Q: What does r2SCAN+rVV10 with HSE06 band edges give for tetragonal ZrSiO4(100) covered by cubic K(110) (remark: this method failed a lab check: a barrier's change between two metals on one substrate)?
A: The electron barrier is 1.01 eV and the hole barrier is 5.48 eV.

Task: estimate the r2SCAN+rVV10 result for the cubic Pt(100)/rhombohedral AlF3(11-20) interface, lattice match 3 (remark: this method failed a lab check: work of separation).
Answer: work of separation 0.298 J/m²

Task: estimate the r2SCAN+rVV10 result for the tetragonal BiOF(001)/cubic CaF2(110) interface.
Answer: work of separation 0.818 J/m², shortest distance across 2.26 Å and interface dipole 0.499 eV

Task: estimate the r2SCAN+rVV10 result for P63/mmc AuSn(10-10) on P-3m1 Ag2F(10-10).
Answer: work of separation 1.54 J/m², shortest distance across 2.14 Å and contact potential -0.579 eV

Task: estimate the r2SCAN+rVV10 result for the rhombohedral KSmS2(10-14)/cubic InP(110) interface.
Answer: work of separation 0.618 J/m², shortest distance across 2.61 Å and interface dipole -1.48 eV

Q: What does r2SCAN+rVV10 with HSE06 band edges give for the orthorhombic AlInN2(010) [wurtzite (10-10)]/tetragonal Sr2ZnN2(110) heterojunction?
A: The valence offset (film less substrate) is -0.0386 eV and the conduction offset (film less substrate) is 0.856 eV.

Task: estimate the r2SCAN+rVV10 result for the hexagonal RhTe(10-11)/hexagonal Ta2AlC(0001) interface, lattice match 2.
Answer: work of separation 3.49 J/m², shortest distance across 2.52 Å and contact potential -0.432 eV

Task: estimate the r2SCAN+rVV10 result for Fm-3m ScSe(100) on Pnma Sb2S3(101), fit 2.
Answer: shortest distance across 2.47 Å and interface dipole -1.71 eV